DFT results

single Pd atom on a suspended 1T-PtSe$_2$ monolayer containing a single Pt vacancy by r²SCAN+rVV10 (remark: this method missed its lab check; a much deeper state that heals the lattice may be missing) => E$_{bind}$ at the most favourable binding site, free-atom reference, positive when bound 4.93 eV, relative energy of the deepest site (zero: Pd atom in its bulk) -0.49 eV, energy at the most stable site relative to an adatom on the pristine sheet -2.22 eV
one Ir atom on free-standing monolayer 1H-WSe2 with two neighbouring Se vacancies in the upper face by HSE06+rVV10 on r²SCAN+rVV10 geometries (remark: the same calculation in r2SCAN+rVV10 missed its lab check) => E$_{bind}$ at the most favourable binding site, free-atom reference, positive when bound 6.12 eV, energy of the transition state for crossing the sheet, with the free atom as zero -2.29 eV, energy at the most stable site relative to an adatom on the pristine sheet -3.61 eV, transition-state energy for passing through the sheet, relative to an adatom on the pristine sheet 0.22 eV
cubic Cu (copper) (Fm$\bar{3}$m, No. 225), pair of substitutional Ag and F atoms on the Cu sublattice, 108-site supercell, 2.80 Å apart, on lattice sites 2.53 Å apart, sharing no host neighbours by PBEsol on rescaled r²SCAN geometries (remark: the same calculation in r2SCAN missed its lab check on indium's pairs in Cu and Ag) => binding energy of the complex (positive if association is favoured) 0.159 eV
single Ag atom on suspended graphene with one C vacancy and N substituted at all 3 rim sites by rev-vdW-DF2 on r²SCAN+rVV10 geometries (remark: the same calculation in r2SCAN+rVV10 missed its lab check) => E$_{bind}$ at the most favourable binding site, free-atom reference, positive when bound 1.96 eV, energy of the transition state for crossing the sheet, with the free atom as zero 2.31 eV, energy at the most stable site relative to an adatom on the pristine sheet -1.80 eV, transition-state energy for passing through the sheet, relative to an adatom on the pristine sheet 2.47 eV
one Pd atom on substrate-free monolayer 1H-MoS$_2$ with a Mo-centred vacancy complex that includes all six S neighbours, three from each face by RPBE on r²SCAN+rVV10 geometries (remark: the same calculation in r2SCAN+rVV10 missed its lab check; the empty opening is metastable) => E$_{bind}$ at the most favourable binding site, free-atom reference, positive when bound 4.73 eV, energy at the most stable site relative to an adatom on the pristine sheet -3.21 eV
one Cr atom on free-standing graphene with a single C vacancy under 4% biaxial tensile strain by rev-vdW-DF2 on r²SCAN+rVV10 geometries (remark: the same calculation in r2SCAN+rVV10 missed its lab check) => E$_{bind}$ at the most favourable binding site, free-atom reference, positive when bound 7.31 eV, energy of the transition state for crossing the sheet, with the free atom as zero -5.54 eV, energy at the most stable site relative to an adatom on the pristine sheet -6.71 eV, transition-state energy for passing through the sheet, relative to an adatom on the pristine sheet -4.94 eV
Fe single atom + V_S(top) in free-standing 1H-WS$_2$ monolayer by RPBE on r²SCAN+rVV10 geometries (remark: the same calculation in r2SCAN+rVV10 missed its lab check) => E$_{bind}$ at the most favourable binding site, free-atom reference, positive when bound 2.94 eV, energy of the transition state for crossing the sheet, with the free atom as zero 1.26 eV, energy at the most stable site relative to an adatom on the pristine sheet -1.72 eV, transition-state energy for passing through the sheet, relative to an adatom on the pristine sheet 2.47 eV
cubic Rh (metallic rhodium) (Fm$\bar{3}$m, No. 225), N_i-O_i defect pair, 108-site supercell by RPBE on rescaled r²SCAN geometries (remark: not checked against measurements) => binding energy E$_b$ in the most energetically favorable arrangement identified (positive values indicate attraction) 0.178 eV
cubic Mo (molybdenum) (Im$\bar{3}$m, No. 229), pair of C atoms occupying interstitial sites, 108-site supercell, 1.48 Å apart, sharing no host neighbours, each C beside 4 Mo by r²SCAN (remark: not checked against measurements; the interaction reaches far, so further shells and periodic images may matter) => binding energy of the complex (positive if association is favoured) -1.724 eV
single Ru atom on suspended graphene with one C vacancy and N substituted at all 3 rim sites by r²SCAN+rVV10 (remark: this method missed its lab check) => E$_{bind}$ at the most favourable binding site, free-atom reference, positive when bound 4.80 eV, energy of the transition state for crossing the sheet, with the free atom as zero -1.62 eV, relative energy of the deepest site (zero: Ru atom in its bulk) 1.87 eV, transition-state energy for passing through the sheet, relative to bulk Ru 5.05 eV, energy at the most stable site relative to an adatom on the pristine sheet -3.36 eV, transition-state energy for passing through the sheet, relative to an adatom on the pristine sheet -0.18 eV
one sodium atom on an unsupported, defect-free monolayer of 1T-SnS$_2$ by rev-vdW-DF2 on r²SCAN+rVV10 geometries (remark: the same calculation in r2SCAN+rVV10 missed its lab check) => E$_{bind}$ at the most favourable binding site, free-atom reference, positive when bound 2.29 eV, energy of the transition state for crossing the sheet, with the free atom as zero 1.26 eV
one Ni atom on free-standing pristine monolayer 1H-WSe2 by HSE06+rVV10 on r²SCAN+rVV10 geometries (remark: the same calculation in r2SCAN+rVV10 missed its lab check) => E$_{bind}$ at the most favourable binding site, free-atom reference, positive when bound 1.78 eV, energy of the transition state for crossing the sheet, with the free atom as zero -0.29 eV
one Ni atom on substrate-free monolayer 1H-WS$_2$ with a W-centred vacancy complex that includes all six S neighbours, three from each face by rev-vdW-DF2 on r²SCAN+rVV10 geometries (remark: the same calculation in r2SCAN+rVV10 missed its lab check; the empty opening is metastable) => E$_{bind}$ at the most favourable binding site, free-atom reference, positive when bound 5.99 eV, energy at the most stable site relative to an adatom on the pristine sheet -2.82 eV
individual Hf atom on a free-standing 1H-MoS$_2$ membrane with a single-atom Mo vacancy by HSE06+rVV10 on r²SCAN+rVV10 geometries (remark: the same calculation in r2SCAN+rVV10 missed its lab check) => E$_{bind}$ at the most favourable binding site, free-atom reference, positive when bound 15.41 eV, energy at the most stable site relative to an adatom on the pristine sheet -12.78 eV
single V atom on free-standing graphene with an N-doped divacancy (4 rim C atoms replaced by N) by RPBE on r²SCAN+rVV10 geometries (remark: the same calculation in r2SCAN+rVV10 missed its lab check) => E$_{bind}$ at the most favourable binding site, free-atom reference, positive when bound 6.92 eV, energy of the transition state for crossing the sheet, with the free atom as zero -6.66 eV, energy at the most stable site relative to an adatom on the pristine sheet -6.26 eV, transition-state energy for passing through the sheet, relative to an adatom on the pristine sheet -6.00 eV
one vanadium atom on an unsupported, defect-free monolayer of 1T-SnS$_2$ by rev-vdW-DF2 on r²SCAN+rVV10 geometries (remark: the same calculation in r2SCAN+rVV10 missed its lab check) => E$_{bind}$ at the most favourable binding site, free-atom reference, positive when bound 6.92 eV, energy of the transition state for crossing the sheet, with the free atom as zero -3.14 eV
single Ga atom on free-standing graphene with an O-doped divacancy (4 rim C atoms replaced by O) by rev-vdW-DF2 on r²SCAN+rVV10 geometries (remark: the same calculation in r2SCAN+rVV10 missed its lab check) => E$_{bind}$ at the most favourable binding site, free-atom reference, positive when bound 1.20 eV, energy of the transition state for crossing the sheet, with the free atom as zero 0.73 eV, energy at the most stable site relative to an adatom on the pristine sheet -0.18 eV, transition-state energy for passing through the sheet, relative to an adatom on the pristine sheet 1.75 eV
Co adatom on free-standing 1L 1H-MoSe$_2$ with a V_Mo + 3V_Se defect complex of adjacent sites, cut from the upper face by RPBE on r²SCAN+rVV10 geometries (remark: the same calculation in r2SCAN+rVV10 missed its lab check) => E$_{bind}$ at the most favourable binding site, free-atom reference, positive when bound 4.52 eV, energy at the most stable site relative to an adatom on the pristine sheet -2.94 eV
one Pd atom on free-standing monolayer h-BN with a four-atom hole (one N and its three neighbours) whose 6 rim atoms are replaced by O by HSE06+rVV10 on r²SCAN+rVV10 geometries (remark: the same calculation in r2SCAN+rVV10 missed its lab check; a site away from the opening is lower) => E$_{bind}$ at the most favourable binding site, free-atom reference, positive when bound 0.41 eV, energy at the most stable site relative to an adatom on the pristine sheet 0.58 eV
one Na adatom on free-standing monolayer 1H-MoS$_2$ with three vacant S columns around one ring by HSE06+rVV10 on r²SCAN+rVV10 geometries (remark: the same calculation in r2SCAN+rVV10 missed its lab check) => E$_{bind}$ at the most favourable binding site, free-atom reference, positive when bound 2.85 eV, energy of the transition state for crossing the sheet, with the free atom as zero 0.88 eV, energy at the most stable site relative to an adatom on the pristine sheet -1.39 eV, transition-state energy for passing through the sheet, relative to an adatom on the pristine sheet 2.35 eV
cubic Al (aluminum) (Fm$\bar{3}$m, No. 225), Cu_Al–F_Al pair (with F off-center), 108-site supercell, 3.34 Å apart, on lattice sites 2.82 Å apart, sharing 1 host neighbour, F beside 3 Al by r²SCAN (remark: this method missed its lab check on indium's pairs in Cu and Ag; may include binding to the vacancy beside F; may not be converged with the k-mesh) => binding energy of the complex (positive if association is favoured) 0.042 eV
one V atom on free-standing monolayer h-BN with a four-atom hole (one N and its three neighbours) whose 6 rim atoms each carry one H by rev-vdW-DF2 on r²SCAN+rVV10 geometries (remark: the same calculation in r2SCAN+rVV10 missed its lab check) => E$_{bind}$ at the most favourable binding site, free-atom reference, positive when bound 0.80 eV, energy of the transition state for crossing the sheet, with the free atom as zero 0.11 eV, energy at the most stable site relative to an adatom on the pristine sheet -0.03 eV, transition-state energy for passing through the sheet, relative to an adatom on the pristine sheet 0.88 eV
one Sn atom on free-standing pristine monolayer h-BN by r²SCAN+rVV10 (remark: this method missed its lab check) => E$_{bind}$ at the most favourable binding site, free-atom reference, positive when bound 0.56 eV, energy of the transition state for crossing the sheet, with the free atom as zero 8.25 eV, relative energy of the deepest site (zero: Sn atom in its bulk) 2.84 eV, transition-state energy for passing through the sheet, relative to bulk Sn 11.64 eV
one N atom on free-standing monolayer h-BN with a single N vacancy, the relaxed defect's two sides differ, and one is called the upper by HSE06-D3(BJ) on r²SCAN+rVV10 geometries (remark: barely checked against measurements) => BE at the most stable site (vs. gas-phase atom, positive if bound) 13.06 eV, energy relative to ½ N2 (at its deepest site) -8.19 eV, energy relative to an adatom on the pristine sheet (at its deepest site) -12.86 eV
one Pd atom on free-standing monolayer 1H-WSe2 with one Se vacancy in the upper face by HSE06+rVV10 on r²SCAN+rVV10 geometries (remark: the same calculation in r2SCAN+rVV10 missed its lab check) => E$_{bind}$ at the most favourable binding site, free-atom reference, positive when bound 4.28 eV, energy of the transition state for crossing the sheet, with the free atom as zero 1.24 eV, energy at the most stable site relative to an adatom on the pristine sheet -2.39 eV, transition-state energy for passing through the sheet, relative to an adatom on the pristine sheet 3.13 eV
one Ni atom on free-standing graphene with a single C vacancy under 4% biaxial tensile strain by RPBE on r²SCAN+rVV10 geometries (remark: the same calculation in r2SCAN+rVV10 missed its lab check) => E$_{bind}$ at the most favourable binding site, free-atom reference, positive when bound 6.71 eV, energy of the transition state for crossing the sheet, with the free atom as zero -5.53 eV, energy at the most stable site relative to an adatom on the pristine sheet -5.51 eV, transition-state energy for passing through the sheet, relative to an adatom on the pristine sheet -4.33 eV
Rh single atom + V_S(top) in free-standing 1H-MoS$_2$ monolayer by r²SCAN+rVV10 (remark: this method missed its lab check) => E$_{bind}$ at the most favourable binding site, free-atom reference, positive when bound 4.72 eV, energy of the transition state for crossing the sheet, with the free atom as zero 0.23 eV, relative energy of the deepest site (zero: Rh atom in its bulk) 1.06 eV, transition-state energy for passing through the sheet, relative to bulk Rh 6.01 eV, energy at the most stable site relative to an adatom on the pristine sheet -1.74 eV, transition-state energy for passing through the sheet, relative to an adatom on the pristine sheet 3.21 eV
one Au atom on free-standing monolayer 1T-HfS2 with one S vacancy in the upper face by RPBE on r²SCAN+rVV10 geometries (remark: the same calculation in r2SCAN+rVV10 missed its lab check) => E$_{bind}$ at the most favourable binding site, free-atom reference, positive when bound 3.36 eV, energy of the transition state for crossing the sheet, with the free atom as zero 0.13 eV, energy at the most stable site relative to an adatom on the pristine sheet -3.03 eV, transition-state energy for passing through the sheet, relative to an adatom on the pristine sheet 0.45 eV
Sr adatom on substrate-free graphene with a 5/7-ring tilt grain boundary of misorientation 21.8° by r²SCAN+rVV10 (remark: this method missed its lab check) => E$_{bind}$ at the most favourable binding site, free-atom reference, positive when bound 2.10 eV, energy of the transition state for crossing the sheet, with the free atom as zero 9.71 eV, relative energy of the deepest site (zero: Sr atom in its bulk) -0.12 eV, transition-state energy for passing through the sheet, relative to bulk Sr 11.69 eV, energy at the most stable site relative to an adatom on the pristine sheet -0.84 eV, transition-state energy for passing through the sheet, relative to an adatom on the pristine sheet 10.97 eV
one Au atom on free-standing graphene with a divacancy rebuilt as three pentagons and three heptagons by RPBE on r²SCAN+rVV10 geometries (remark: the same calculation in r2SCAN+rVV10 missed its lab check) => E$_{bind}$ at the most favourable binding site, free-atom reference, positive when bound 0.62 eV, energy of the transition state for crossing the sheet, with the free atom as zero 4.51 eV, energy at the most stable site relative to an adatom on the pristine sheet -0.83 eV, transition-state energy for passing through the sheet, relative to an adatom on the pristine sheet 4.30 eV
one Ti atom on free-standing monolayer 1H-MoTe2 with O in place of one Te of the upper face by rev-vdW-DF2 on r²SCAN+rVV10 geometries (remark: the same calculation in r2SCAN+rVV10 missed its lab check) => E$_{bind}$ at the most favourable binding site, free-atom reference, positive when bound 5.50 eV, energy of the transition state for crossing the sheet, with the free atom as zero -1.75 eV, energy at the most stable site relative to an adatom on the pristine sheet -3.54 eV, transition-state energy for passing through the sheet, relative to an adatom on the pristine sheet 0.22 eV
one Cs atom on unsupported monolayer h-BN with one missing B atom by RPBE on r²SCAN+rVV10 geometries (remark: the same calculation in r2SCAN+rVV10 missed its lab check) => E$_{bind}$ at the most favourable binding site, free-atom reference, positive when bound 3.74 eV, energy of the transition state for crossing the sheet, with the free atom as zero 3.55 eV, energy at the most stable site relative to an adatom on the pristine sheet -3.83 eV, transition-state energy for passing through the sheet, relative to an adatom on the pristine sheet 3.45 eV